Compound; Space group; Functional; Result
orthorhombic Sc₆Pt₂In; Immm; r2SCAN; "volume-normalised absorption cross-section of a small spherical particle in water over 400–700 nm 20 μm²/μm³; volume-normalised absorption cross-section of a small spherical particle in water over 700–1350 nm 5.0 μm²/μm³"
monoclinic Ag₅Cl₅F₂; C2/m; r2SCAN; bulk modulus B0 31 GPa
Ba3CaZn2; P4/mmm; r2SCAN; formation energy from the elements -0.11 eV atom⁻¹
orthorhombic bismuth scandium oxide (BiScO₃); Pnma; r2SCAN; "K/G 2.10; longitudinal sound velocity 5.84 km/s; transverse sound velocity 3.15 km/s; Debye sound velocity vD 3.52 km/s; Debye temperature 445 K; minimal lattice thermal conductivity (k_min) 1.2 W m⁻¹ K⁻¹"
orthorhombic Y₅RhAu₂; Pbam; r2SCAN; maximum ρλ over the transport axes 36.1 ×10⁻¹⁶ Ω m²
orthorhombic CsYBeTe₃; Cmcm; r²SCAN+rVV10; "EFG tensor eigenvalue Vzz for Be -0.26 ×10²¹ V/m²; (Vxx − Vyy)/Vzz at the Be site 0.71; magnitude of e²qQ/h at the Be site 0.332 MHz; highest Be NQR frequency 0.179 MHz"
orthorhombic MoSe₂Cl₁₂; Fdd2; r²SCAN+U+rVV10; "distance to the convex hull 0.0 meV per atom; calculated density 2.94 g cm⁻³"
K2AgAuS2; C2/m; HSE06; "calculated smallest valence-to-conduction band separation at the same k-point 3.46 eV; calculated band gap with SOC 2.97 eV; calculated lowest direct bandgap including spin-orbit interaction 3.38 eV"